When Au substituting for Zn (site 3 of 5) in Be5Zn5S8Te2 [Cm] (1 in 10) is calculated with MS-B86bl (remark: doubtful: it includes the strain energy of another functional's geometry), the energy of substitution is 2.0 eV. When a Cl atom occupying an O lattice site ($\mathrm{Cl_{O}}$) (next to 2 Ir and 1 W) in IrWO$_5$ [No. 38] (on 1 of 20 sublattice sites) is calculated with PBEsol, the energy of substitution is 2.3 eV.